First-principles data

CsSrNbSe4 (No. 11) by HSE06 -> calculated direct gap Eg^dir 2.53 eV, calculated band-gap energy (incl. SOC) 2.44 eV
CaCuP2O7 (No. 2) by r2SCAN -> E_f -2.41 eV atom⁻¹